An O atom (bonded to 2 In and 1 Zn; 2.97 Å from the defect) at interstitial H (charge -1; as H on metal; nearest metals Zn at 1.6 Å, In at 1.9 Å, Zn at 2.6 Å, Ga at 3.0 Å and In at 3.3 Å) in glassy InGaZnO<sub>4</sub> was studied in r²SCAN (remark: such values missed their lab check; a learned potential made the glass; usually not the lowest form at this charge), where its quadrupole coupling C_Q of ¹⁷O equals 4.95 MHz and its field-gradient asymmetry η equals 0.71.